crystal, space group, theory, maximum atomic magnetic moment μ_max [Bohr magnetons], μ0M [T], magnetic energy difference ΔE = E_other − EFM (lowest-energy other order) [meV per magnetic atom]
CoU2O6, P321, r2SCAN+U, 2.61, 0.10, -5